formula & symmetry & case & method & remark & result & experimental value \\
\hline
Sn$_{2}$Li$_{2}$S$_{3}$ & P-1 & - & r2SCAN+rVV10 & - & magnetic moment 0.00 μB/atom & - \\
AgCuIn2Te2Se2 & C2 & - & r2SCAN+rVV10 & - & formation energy from the elements -0.41 eV atom⁻¹ & - \\
WFe$_{2}$Ba$_{3}$O$_{9}$ & P6$_{3}$mc & (10-11) surface & r2SCAN+U & may be polar & specific surface energy 1.03 J m-2 & - \\
ZrCu$_{2}$Sr$_{2}$S$_{5}$ & C2/m & - & r2SCAN+rVV10 & - & lattice contribution to the thermal conductivity at 300 K, maximized over direction (Boltzmann equation, r2SCAN functional) 3.34 W m⁻¹ K⁻¹ & - \\
tetragonal NaTaO3 & P4/mbm & - & r²SCAN & - & high-frequency dielectric constant ε$_{∞}$ 4.73; frequency of the softest optical mode at the Brillouin-zone center -17 1/cm; highest zone-centre phonon wavenumber with the longitudinal-optical (LO) correction 921 1/cm & - \\
Rh$_{12}$Sr$_{2}$Si$_{7}$ & P-6 & - & r²SCAN & - & theoretical band gap 0.00 eV & - \\
LiSnN & P63mc & temperature: 300, grain: 20, mass of: Li, mass: 23.0 & Boltzmann equation in r2SCAN+rVV10, with Li's mass set to 23 & - & mean phonon thermal conductivity κ$_{ph}$ for 20 nm grains at 300 K from the Boltzmann transport equation with r2SCAN force constants and an altered mass for one atomic species 2.22 W m⁻¹ K⁻¹ & - \\
Mo$_{2}$TaTi$_{2}$ & R-3m & - & r²SCAN & - & RMS Fermi velocity v$_{F}$,rms 3.04 10⁵ m/s; ω$_{p}$,a 3.88 eV; intraband plasma frequency for b-axis polarisation 3.88 eV; ω$_{p}$,c 4.12 eV & - \\
CdTlLiSe$_{3}$ & Cm & - & full matrix elements in PBEsol, on HSE06's bands & - & μ$_{e}$ from full e–ph matrix elements 530 cm²/Vs & - \\
HfZrC & Imma & (110) surface & r²SCAN & - & vacuum work function 3.60 eV & - \\
CdCuAgSiTe$_{4}$ & I-4 & temperature: 600, carriers: electrons, doping: 19 & r²SCAN & - & longitudinal modulus C$_{L}$ as entered in AMSET 74 GPa & - \\
SnCrSbO$_{6}$ & P4$_{2}$nm & - & derived from displacements and Berry phases for the dielectric response (r2SCAN+U) & - & average polar-mode frequency ⟨ω⟩ 348 1/cm & - \\
ZnHg$_{2}$S$_{3}$ & Cmc2$_{1}$ & - & HSE06, with r2SCAN's spin-orbit correction & - & theoretical bandgap of the photodiode absorber 1.27 eV & - \\
W$_{3}$InMn$_{2}$Se$_{8}$ & Cm & - & derived from Berry phases for the Born charges (r2SCAN+U) & - & average In BEC 3.41 e & - \\
ordered SnTe$_{0.5}$S$_{0.5}$ & P2$_{1}$/m & (20-1) surface & r²SCAN & - & specific surface energy 0.18 J m-2 & - \\
A15 W & - & (221) surface & r²SCAN & - & vacuum work function 4.37 eV & W (phase not stated): work function 4.3 eV ((221) face, 78 K, field emission) \\
HgSb$_{2}$ & P-3m1 & - & r2SCAN+rVV10 & - & bulk modulus B$_{0}$ 34 GPa & - \\
Nb$_{3}$AgO$_{8}$ & Ibam & - & r²SCAN & - & bulk modulus B$_{0}$ 195 GPa & - \\
Fe8Co2Si & C2/m & - & r²SCAN & - & shear modulus G 82 GPa; tensile modulus 214 GPa & - \\
Co24Pt5 & I-43m & - & GGA-PBEsol & - & magnetic moment 1.45 μB/atom & - \\
CaSn2O3 & Pnma & - & HSE & - & atomic volume 19.0 Å^3/atom & - \\
Al$_{6}$CoGe$_{2}$ & P-62m & (21-30) surface, no spin & r2SCAN+rVV10 & - & specific surface energy 1.15 J m-2 & - \\
Lu$_{2}$SrO$_{4}$ & Cmcm & - & Boltzmann equation in r2SCAN & - & ratio of coherence conductivity κ$_{c}$ to total lattice thermal conductivity κ$_{L}$ at 300 K (BTE with the r2SCAN functional) 3.70 %; r2SCAN Boltzmann-transport lattice thermal conductivity anisotropy (highest/lowest direction) at 300 K 1.96; lattice contribution to the thermal conductivity along the least conducting axis at 300 K, calculated by solving the BTE with the r²SCAN functional 6.34 W m⁻¹ K⁻¹; r2SCAN Boltzmann-equation mean phonon linewidth relative to frequency at 300 K 1.93 %; average κ$_{L}$ (r2SCAN, 300 K) 8.9 W m⁻¹ K⁻¹ & - \\
ZnInSbTe & R3m & - & HSE06+D3 & - & magnetic moment 0.00 μB/atom & - \\